Computed values

| compound | symmetry | system | method | remark | result |
|---|---|---|---|---|---|
| AuCrPd₃ | No. 15 | spins ferromagnetic | r²SCAN-L | - | net magnetic moment 0.72 μB/atom |
| CuNb₈ | No. 139 | - | vdW-DF2 | - | density of states within about 0.2 eV of the Fermi level 1.156 states/eV per atom |
| Au5Zn | P-62m | -1.5% uniaxial strain along [0001], other dimensions held | GGA-PBEsol | - | density of states within about 0.2 eV of the Fermi level 0.276 states/eV per atom; energy relative to the unstrained cell 2.774 meV/atom; uniaxial stress, positive in tension -3.222 GPa |
| Pb₄SSeTe₂ | No. 99 | - | GFN1-xTB (tight binding) | - | volume 27.3 Å³/atom |
| AlRhZr | No. 189 | - | PET-OMAD-S (machine-learned potential) | - | lowest optical phonon at the zone centre (negative if imaginary) 120.6 cm⁻¹ |
| Mn2CoSi | I4/mmm | - | GGA-PBEsol | doubtful | elastic constant C44 161.0 GPa; Poisson's ratio (Hill average) 0.283; longitudinal speed of sound in a polycrystal 7.112 km/s; transverse speed of sound in a polycrystal 3.912 km/s; elastic Debye temperature 587.9 K |
| Ga₅N₂PSb₂ | No. 160 | at 10 GPa | r²SCAN | - | volume 16.6 Å³/atom |
| Sc₃Zn | No. 221 | - | r²SCAN | - | elastic constant C44 44.73 GPa; Poisson's ratio (Hill average) 0.252; longitudinal speed of sound in a polycrystal 5.322 km/s; transverse speed of sound in a polycrystal 3.064 km/s; elastic Debye temperature 366.1 K |